Computed values

crystal & symmetry & system & theory & remark & result \\
\hline
In2Ga4P3As3 & Cm, No. 8 & - & PET-OMAD-S (machine-learned potential) & - & atomic volume 23.1 A^3/atom \\
Hf8C5 & R-3m, No. 166 & - & PBEsol & - & length of lattice vector a 6.507 Å; cell parameter along the c axis 15.86 Å \\
cubic CsHgCl3 & - & neutral Cs interstitial (Cs_i), supercell size: 40 atoms, reference: pure elements & PBEsol & doubtful & E_f -1.60 eV \\
TiO2 & P6422, No. 181 & neutral Ti vacancy (VTi), 27-atom supercell & PBEsol & - & total magnetization of the cell 1.997 Bohr magnetons; maximum atom-resolved spin moment 0.374 Bohr magnetons \\